Simulation summary

- potassium osmium fluoride (KOsF6) [R-3]: vdW-DF-cx lowest ω_opt(Γ) (< 0 if imaginary) 75.76 1/cm
- calcium lead telluride (CaPbTe2) [R-3m]: r²SCAN CBM effective mass 0.23 mₑ
- TiRuRhAl intermetallic [Imm2]: r²SCAN cell parameter a 4.276 Å, length of lattice vector b 4.277 Å, unit-cell parameter c 6.047 Å, mass density 8.373 g/cc, average nearest-neighbor distance ⟨d_NN⟩ 2.618 Å, average distance d_avg from Rh to the 8 nearest atoms 2.619 Å
- magnesium zinc telluride (MgZn3Te4) [P-43m], -1.5% biaxial strain in the (110) plane: PBEsol strain energy 3.358 meV per atom, direction-averaged in-plane stress σ_ip (positive for tension) -1.228 GPa
- cadmium palladium platinum hydride (Cd2PdPtH8) [C2/m]: HSE12+SOC DOS within ~0.4 eV of E_F 0.041 states/eV per atom
- Sr2SCl2 [R-3m]: HSE06+D3 lowest ω_opt(Γ) (< 0 if imaginary) 68.25 1/cm
- In3Ga3P4Sb2 [P3m1]: PET-MAD-S 1.6 (machine-learned potential) V/N 26 Å3/atom
- In5N4 [R-3m]: vdW-DF3-opt1 V/N 14 Å3/atom